Simulation summary

Cs2SnI6 (Fm-3m) by DFT-LDA → B_0 24 GPa
NaCl-type HfC by PET-MAD-S 1.6 (machine-learned potential) → B_0 220 GPa [experiment: bulk modulus = 241 GPa (298 K)]
ordered PtSSe0.5Te0.5 (Cm) by PET-OMat-S (machine-learned potential) (remark: doubtful: it relaxed to a cell whose proportions differ from the given one's by over 8%) → B_0 29 GPa
In2GaSb3 (Pm) by MACE-MPA-0 (machine-learned potential) → B_0 43 GPa
PtPdSi (F-43m) by DFT (PBE) → B_0 185 GPa
BaPbS2 (R-3m) by SevenNet-0 (machine-learned potential) → B_0 47 GPa
Ru3Ag (P4/mmm) by MACE-MPA-0 (machine-learned potential) → B_0 178 GPa
Al2NP (R-3m) by PET-OMAD-S (machine-learned potential) → B_0 158 GPa
CrFe4B2Si (I4/mcm) by PET-OMat-S (machine-learned potential) → B_0 199 GPa
Th2SiGe (Pmc21) by DFT (PBEsol) → B_0 99 GPa
Sb2STe2 (R3m) by PET-OMAD-S+D3(BJ) (machine-learned potential) → B_0 49 GPa
ordered Sn0.25Ge0.5Si0.25O2 (Pm) by MACE-MPA-0 (machine-learned potential) → B_0 212 GPa
Hg3Zn3Se5Te (P3m1) by SevenNet-l3i5 (machine-learned potential) → B_0 44 GPa
ordered In0.5Ga0.5Se (P-3m1) by PET-OMat-S+D3(BJ) (machine-learned potential) → B_0 30 GPa
Ni (Fm-3m) by MACE-MPA-0 (machine-learned potential) → B_0 216 GPa [experiment: bulk modulus = 186 GPa (300 K)]
NaAgTiWO6 (R3) by CHGNet 0.3.0 (machine-learned potential) → B_0 100 GPa